Computed values

a freestanding (210)-oriented antipolar Pbca ZrO2 thin film with a thickness of 8 cation layers (6 adsorbed H2O per face per 74 Å² surface unit cell, indices based on a 10.1 × 5.3 × 5.1 Å unit cell) was studied in PBEsol on r2SCAN+rVV10 geometries (remark: not checked against measurements), where its relative energy ΔE taking the bulk m-phase (P21/c) and isolated H2O at 0 K as zero equals -70.0 meV per cation and its E_rel of the parent crystal (reference: bulk monoclinic P21/c) equals 41.0 meV per cation.